Computed values

formula, symmetry, case, functional, remark, result
amorphous In2O3, -, "O atom (bonded to 4 In; 3.02 Å from the defect) at interstitial H (charge -1; as H on metal; nearest metals In at 1.9 Å, In at 2.0 Å, In at 2.8 Å, In at 2.8 Å and In at 3.3 Å)", HSE06 on r2SCAN geometries, such values missed their lab check; a learned potential made the glass; usually not the lowest form at this charge, ¹⁷O quadrupole coupling constant (C_Q) 2.38 MHz
rutile SnO2, P42/mnm, "vacancy of Sn next to interstitial H, charge -2, spin 1/2, about C1 symmetry", PBEsol on HSE06 geometries, -, total net spin on hydrogen atoms 0.00 electrons; total net spin on oxygen atoms 1.02 electrons; total net spin on tin atoms -0.02 electrons
gaseous Si(CH2tBu)F3, -, name: trifluoro(neopentyl)silane, ωB97M-V//ωB97X-D3(BJ), -, "cation relaxation energy, E(relaxed) − E(at neutral geometry), for a cation in loosely bound fragments -1.20 eV"
"one Pd atom on free-standing pristine monolayer 1H-MoS2, at 6% biaxial tension", -, -, RPBE on r2SCAN+rVV10 geometries, the same calculation in r2SCAN+rVV10 missed its lab check, "−ΔE_ads at the most stable site, relative to the free atom 1.87 eV; saddle-point energy for permeation relative to the free atom 0.77 eV"
elementary step CH3F* → CH3* + F* over the silicon-terminated (021) facet of C49-phase TiSi2 (axis convention a < c < b), -, -, harmonic transition-state theory on rev-vdW-DF2, this method missed its lab check on barriers, "log10 of the rate constant of the forward reaction in s⁻¹ at 200 °C 4.1; log10 of the rate constant of the forward reaction in s⁻¹ at 300 °C 5.5; log10 of the rate constant of the forward reaction in s⁻¹ at 400 °C 6.6; log10 of the reverse reaction rate per site in s⁻¹ at unit coverages and 300 °C -14.4; log10 γ at 300 °C, γ = reaction probability per gas-surface collision -7.0"
gas-phase ion-pair formation e⁻ + BH2(NEt2) → BH2⁻ + NEt2⁺ (rearranged) + e⁻, -, -, PBE0-D3(BJ)//ωB97X-D3(BJ), not checked against measurements; a ground state's spin is unsure, "E_th (thermochemical, 0 K) 10.21 eV"
InGaZnO4 in the amorphous state, -, "O atom (bonded to 1 In, 2 Ga and 1 Zn; 2.90 Å from the defect) at an O vacancy holding two H (charge +2; as one H on metal and a hydroxyl; the missing O was bonded to 2 In, 1 Ga and 1 Zn; nearest metals In at 2.0 Å, Zn at 2.1 Å, Ga at 2.3 Å, In at 2.8 Å and Zn at 3.2 Å)", r²SCAN, such values missed their lab check; a learned potential made the glass, ¹⁷O quadrupole coupling constant (C_Q) -2.63 MHz; quadrupole asymmetry parameter η 0.89
the reaction C6H6* → CHCHCHCHCHCH* on W(110), -, -, r2SCAN+rVV10//rev-vdW-DF2, the same calculation in rev-vdW-DF2 missed its lab check, activation energy (E_a) relative to the adsorbed reactant state 0.99 eV; apparent activation energy relative to the gas-phase reactant -1.96 eV
Ga dangling bond with two As and one O back-bond near the Al2O3/Ga-terminated GaAs(001) interface, -, "0.5 Å into the GaAs from interface 2, the lower cation-terminated (001) face of GaAs against Al2O3, total charge 0, reaction: Ga• + H2 → Ga-H + H", LC-ωPBE, "one path at one site in one model; the released atom ends up bonded, not free; not checked against measurements", E_IS relative to neutral DB + H2(g) 0.30 eV; transition-state energy relative to the isolated neutral dangling bond and gas-phase H2 0.95 eV; E_FS relative to neutral DB + H2(g) -0.05 eV; energy of the separated products relative to the separated reactants 1.07 eV
a-Si3N4 slab terminated by NH2 (4.3 nm⁻²) and NH (4.3 nm⁻²), -, "benzotriazole adsorbed, 1.16 nm² cell", transition-state theory on r2SCAN+rVV10, not checked against measurements; one patch of a glass that a learned potential made; the slab has a lower form, Arrhenius desorption activation energy of the intact molecule at 250 °C 0.98 eV; log10 of the pre-exponential factor for molecular desorption in s⁻¹ at 250 °C 17.1; common logarithm of k_des in s⁻¹ for the molecularly adsorbed species leaving intact at 150 °C 5.5; common logarithm of k_des in s⁻¹ for the molecularly adsorbed species leaving intact at 250 °C 7.7; common logarithm of k_des in s⁻¹ for the molecularly adsorbed species leaving intact at 350 °C 9.2; common logarithm of k_des in s⁻¹ for the molecularly adsorbed species leaving intact at 450 °C 10.3
wurtzite GaN, P63mc, "interstitial O, net spin 1 μB at charge -1 and 0 μB at charge -2, in a metastable form at charge -2", DD-r2SCAN, "one charge is never the lowest (negative U); from an extrapolated curve; such barriers missed their lab check, and real ones can be far lower", "height of the crossing point above the initial-state minimum in the configuration coordinate diagram, hole capture at q = -2 1.34 eV"
gaseous Co(HCOO)(CO)2, -, -, ωB97M-V//ωB97X-D3(BJ), "the singlet is spin-contaminated, so the true gap may be twice this", E_S − E_T 29.4 kJ mol⁻¹
reaction SiH2Cl* → SiHCl* + H* on Si-terminated ZrSi2(021) (axes c < a < b), -, -, RPBE//rev-vdW-DF2, -, activation energy (E_a) relative to the adsorbed reactant state 0.64 eV
gaseous Zr(SiH3)4, -, name: tetrakis(silyl)zirconium, ωB97M-V without VV10//ωB97X-D3(BJ), -, permanent electric dipole moment 0.05 D
pristine Cu2O(111), -, "ordered monolayer of the phosphonic acid C2H7O3P (R-PO(OH)2 → RPO3H* + H*, R = ethyl, H* on a surface anion)", r2SCAN+rVV10 on rev-vdW-DF2 geometries, "this kind of calculation missed its lab check; a non-stoichiometric surface may be more stable; at one density or more, not every molecule is bonded to the surface; at one density or more, protons moved, so the layer isn't quite the equation's product; at one density or more, includes a rearrangement of the surface", "surface coverage giving the lowest energy per molecule, out of 3.23 and 4.84 3.23 molecules/nm²"
SiH3(NMe2) adsorbed on bare α-MoO3(010), -, "coverage 0.77 per nm², intact", HSE06-D3//r2SCAN+rVV10, "not checked against measurements; the gap nearly closes, so it's sensitive to the cell and method; at best metastable, as a reacted form is lower in r2SCAN+rVV10", "electronic adsorption energy ΔE_ads, exothermic negative -0.34 eV"
ZrO2 (Pca2₁) doped with Ce at 6.25% of the cation sublattice, -, "(001) film at -3% biaxial strain, one quasi-random Zr30Ce2O64 cell", LDA, not checked against measurements, lattice constant a 5.072 Å; b-axis lattice constant 4.892 Å; unit-cell dimension along the c axis 5.178 Å
Ti5Si3, P63/mcm, Si on Ti's site paired with one Ti vacancy, r²SCAN, not checked against measurements; uses lower magnetic states in which it wasn't relaxed, association energy (isolated defects minus complex) for Ti vacancy and Si on Ti's site 0.11 eV
a free-standing (110) film of 12 cation layers cut from rock salt (Fm-3m) AlN, -, bare, one-shot HSE06 on r2SCAN+rVV10 orbitals and geometries, not checked against measurements; the k-mesh can miss a band edge, ionisation potential averaged over the two faces 5.39 eV; mean electron affinity of the two faces 2.96 eV; calculated electronic band gap (counting any surface states) 2.44 eV
gaseous SiH3(NC4H8), -, name: (pyrrolidino)silane, ωB97M-V//ωB97X-D3(BJ), not checked against measurements, first vertical ionization energy 8.41 eV; adiabatic ionization potential 7.76 eV
reaction of HBr with GaCl2(H2O)–PH2 (model compound for GaP) that cleaves the Ga–P linkage in aqueous solution, -, "3 further explicit waters, etchant at 1 mol/L, its parts already together, a path on which the metal first binds the new group", ωB97M-V/C-PCM//B3LYP-D4, "this method missed its lab check; the metal has fewer neighbors than in many solids, so may react far more easily than its film; the metal may hold too few waters; ωB97M-V's barriers on metals are below measured ones", Δ‡G at 25 °C (greatest increase from the reactants or any preceding local minimum) 38.9 kJ mol⁻¹; log10 of the reaction rate per bond in 1/s from the Eyring equation at 25 °C with the preassociated etchant complex at 1 M 6.0
gaseous GeHCl, -, name: chlorogermylene, ωB97X-D3(BJ), -, net Hirshfeld charge on the Ge atom 0.30 e; net Hirshfeld charge on the H atom -0.10 e; net Hirshfeld charge on the Cl atom -0.20 e
H3PO4-promoted Si–O hydrolysis in water of Si(CH3)2(OH)-OSi(OH)3 (a cluster model of low-k organosilicate glass), -, "3 further explicit waters, etchant at 1 mol/L, an alternative to the lowest path found, direct path with no adduct", ωB97M-V/SMD//B3LYP-D4, this method missed its lab check, Δ‡G at 25 °C (greatest increase from the reactants or any preceding local minimum) 105.7 kJ mol⁻¹
IrAl, Pm-3m, "free-standing 0.21 nm thick (110) film, 1 atomic layer, 300 K, current along [1-10]", r²SCAN, "not checked against measurements; magnetic here, unlike the bulk, perhaps spuriously", ballistic conductance per unit width at E − E_F = -0.2 eV 4.09 G₀/nm; ballistic conductance per unit width at E − E_F = -0.1 eV 3.96 G₀/nm; ballistic conductance per unit width at E − E_F = +0.1 eV 3.89 G₀/nm; ballistic conductance per unit width at E − E_F = +0.2 eV 3.85 G₀/nm